DFT results

Compound	System	Theory	Remark	Result
amorphous SiO2 with a surface Si-CH3 density of 4.1 nm⁻²	N atom (in a molecule with no bond to the surface; bonded to H, N and C; donating an H bond to O) of intact adsorbed benzotriazole, θ = 0.69 nm⁻²	r²SCAN+rVV10	one small patch, and a learned potential made the glass	d(N–H) 1.01 Å; N–N bond length 1.35 Å; d(N–C) 1.36 Å; H···O hydrogen-bond length (as donor) 2.19 Å; vertical position with respect to the top non-H surface atom prior to adsorption -2.4 Å
amorphous HfO2 with 6.7 OH per nm²	N atom (in C8H25N4Zr; bonded to H, 2 C and Zr; donating an H bond to O) of reacted Zr(NMe2)4 (turned into C8H25N4Zr (with H from the slab, on Hf and O)), coverage 0.84 per nm²	r²SCAN+rVV10	one small patch, and a learned potential made the glass; other products may be lower	d(N–H) 1.04 Å; d(N–C) 1.47 Å; d(N–Zr) 2.37 Å; H···O hydrogen-bond length (as donor) 1.72 Å; vertical position with respect to the top non-H surface atom prior to adsorption 0.8 Å
clean Ru(0001) surface	N atom (in NH; bonded to H, and to 3 Ru of the surface) of the adsorbed product of the step NH2* → NH* + H* (earlier: NH2 is adsorbed alone), θ = 0.99 nm⁻²	r²SCAN+rVV10	the product may have lower forms	d(N–H) 1.02 Å; minimum N–Ru bond distance to the substrate 2.00 Å; d_max(N–Ru) to the surface 2.01 Å; vertical position with respect to the top non-H surface atom prior to adsorption 1.2 Å
AlN(10-10) (clean surface)	surface N atom (bonded to H and 3 Al; level with the adsorbate-free surface's top heavy atom) beside reacted HCOOH (split into CHO2 (on Al) and H (on N)), θ = 1.08 nm⁻²	r²SCAN+rVV10	other products may be lower	d(N–H) 1.02 Å; shortest N-Al bond distance 1.85 Å; length of the longest nitrogen–aluminum bond 1.95 Å